Calculated properties

Formula; Symmetry; Case; Theory; Remark; Result
Si2P2O; Cmc21; -; DFT-PBE; -; "harmonic mean of the directional hole effective masses 0.824 mₑ; arithmetic mean of the Voigt and Reuss shear moduli 36.59 GPa; E_VRH 83.10 GPa; Poisson's ratio (Voigt–Reuss–Hill average) 0.136; polycrystalline longitudinal sound velocity 6.077 km s⁻¹"
Ba2ZrPbO6; Fm-3m; -2% biaxial strain in the (001) plane; DFT-PBEsol; doubtful; harmonic mean of the directional hole effective masses 1.239 mₑ
Sc2InAlN4; R-3m; -; DFT-PBEsol; -; "harmonic mean of the directional hole effective masses 0.639 mₑ; arithmetic mean of the Voigt and Reuss shear moduli 123.7 GPa; E_VRH 310.8 GPa; C11 407.4 GPa; C12 134.3 GPa"
orthorhombic Sn4S2SeTe; Pmm2; -; rev-vdW-DF2; doubtful: the gap is so narrow that the bands may be inverted; harmonic mean of the directional hole effective masses 0.139 mₑ
monoclinic Mo2W2S3Te5; Pm; -; GLLB-SC; doubtful; harmonic mean of the directional hole effective masses 0.731 mₑ
trigonal ScInN2; P3m1; +2% uniaxial strain along [1-100]; rev-vdW-DF2; doubtful; harmonic mean of the directional hole effective masses 0.538 mₑ
Mo2S3Te; -; sheet, -3% biaxial strain in its plane; DFT-PBE; -; harmonic mean of the directional hole effective masses 4.527 mₑ
orthorhombic BiLiSeTe; Pmn21; +3% uniaxial strain along [001], other dimensions held; DFT-PBEsol; -; "harmonic mean of the directional hole effective masses 0.781 mₑ; E_strain 2.938 meV/atom; uniaxial stress (+ tensile, − compressive) 1.184 GPa"
LiCu3Al4O8; C2; -; DFT-PBE; doubtful; harmonic mean of the directional hole effective masses 6.005 mₑ
trigonal HfSiC2; P3m1; -; DFT-PBEsol; -; "harmonic mean of the directional hole effective masses 1.043 mₑ; arithmetic mean of the Voigt and Reuss shear moduli 42.97 GPa; E_VRH 119.2 GPa; C11 301.8 GPa; C12 99.92 GPa"
tetragonal NbScSr2O6; I4/m; -; DFT-PBEsol; -; harmonic mean of the directional hole effective masses 2.202 mₑ
monoclinic AlGa5P6; Cm; -; DFT-PBE; -; harmonic mean of the directional hole effective masses 0.238 mₑ
BaPbZr2O6; Cmmm; -; DFT (LDA); -; "harmonic mean of the directional hole effective masses 0.536 mₑ; energy per atom referenced to the Amm2 structure 8.91 meV/atom"
cubic Sc4ZnCdO8; F-43m; +1.5% shear strain between [110] and [001]; DFT-r2SCAN; -; "harmonic mean of the directional hole effective masses 0.992 mₑ; E_strain 0.723 meV/atom; tangential stress 1.221 GPa"
tetragonal Cu2BaO2; I41/amd; -1.5% biaxial strain in the (100) plane; DFT-r2SCAN; -; "harmonic mean of the directional hole effective masses 0.890 mₑ; E_strain 3.835 meV/atom; direction-averaged in-plane stress σ_ip (positive for tension) -2.412 GPa"
rhombohedral Ti2Si3C5; R3m; +1.6% uniaxial strain along [1-100]; DFT-r2SCAN; doubtful; harmonic mean of the directional hole effective masses 0.725 mₑ
trigonal AuYOS; P3m1; -; DFT-PBEsol; doubtful: the gap is so narrow that the bands may be inverted; harmonic mean of the directional hole effective masses 1.070 mₑ
hexagonal BN; P-6m2; -; DFT-r2SCAN; doubtful; harmonic mean of the directional hole effective masses 0.950 mₑ
monoclinic SnTi2Pb3O9; Pm; +2.25% biaxial strain in the (001) plane; DFT-r2SCAN; -; "harmonic mean of the directional hole effective masses 0.657 mₑ; E_strain 8.963 meV/atom; direction-averaged in-plane stress σ_ip (positive for tension) 4.877 GPa"
rhombohedral GaTiCl6; R3; -; rVV10; doubtful: the gap is so narrow that the bands may be inverted; harmonic mean of the directional hole effective masses 3.331 mₑ
rhombohedral Zn2CdMg2O5; R3m; +3% uniaxial strain along [0001]; DFT-r2SCAN; -; "harmonic mean of the directional hole effective masses 0.900 mₑ; E_strain 6.758 meV/atom; uniaxial stress (+ tensile, − compressive) 5.878 GPa"
monoclinic In2GeSiO7; Cm; -3% uniaxial strain along [100]; GLLB-SC; doubtful; harmonic mean of the directional hole effective masses 2.037 mₑ
Cs4WTeO6; P3; +6.75% shear strain between [1-100] and [11-20]; DFT-PBE; doubtful; harmonic mean of the directional hole effective masses 1.279 mₑ
trigonal Al5YN6; P-3m1; -; rSCAN; -; harmonic mean of the directional hole effective masses 0.488 mₑ
monoclinic Sn2CSiO8; C2; +1% biaxial strain in the (100) plane; PBEsol+D3(BJ); doubtful; harmonic mean of the directional hole effective masses 6.173 mₑ
monoclinic Zn3Cd4BeTe8; Pm; -; r2SCAN+D4; -; harmonic mean of the directional hole effective masses 0.309 mₑ
monoclinic Al4GaInN6; Cm; -; LAK; doubtful; harmonic mean of the directional hole effective masses 1.066 mₑ
PbSe; -; sheet, +2% biaxial strain in its plane; DFT (LDA); -; "harmonic mean of the directional hole effective masses 0.120 mₑ; E_strain 9.673 meV/atom; average in-plane stress σ_2D (+ tensile, − compressive) 1.604 N/m"
orthorhombic Bi2Sr2O4BrCl; Amm2; -1.5% biaxial strain in the (001) plane; DFT-PBEsol; -; harmonic mean of the directional hole effective masses 2.586 mₑ
monoclinic In3Sc2YN6; Cm; -1.2% biaxial strain in the (001) plane; DFT-PBE; doubtful; harmonic mean of the directional hole effective masses 0.542 mₑ
monoclinic AlGaIn2O6; Cm; -; DFT-PBEsol; doubtful; harmonic mean of the directional hole effective masses 2.598 mₑ
rhombohedral Zn3MgS3Se; R3m; -; DFT-PBE; -; harmonic mean of the directional hole effective masses 0.411 mₑ